crystal & symmetry & system & method & remark & result & lab value \\
\hline
SiGe & Pmma & - & PBE & - & shear modulus (VRH average) 54.44 GPa; Young's modulus (Voigt–Reuss–Hill average) 131.3 GPa; ν$_{H}$ 0.206; empirical-model Hv 8.221 GPa; v$_{L}$ (polycrystal) 6.234 km s⁻¹ & - \\
hexagonal ScCrB$_{2}$ & P6$_{3}$/mmc & - & PBE & - & cell length a 3.316 angstrom; length of lattice vector c 9.754 angstrom & - \\
monoclinic hafnium dioxide & P2$_{1}$/c & +0.5% equibiaxial strain in (010) & PBEsol & - & theoretical band gap 4.0 eV & unstrained HfO2 (monoclinic, P21/c): band gap = 5.7 eV \\
rhombohedral AuAg$_{3}$In & R3m & under biaxial strain of +3% in the (0001) plane, other dimensions fixed & PBEsol & doubtful & total energy per atom referenced to zero strain 20.81 meV atom⁻¹ & - \\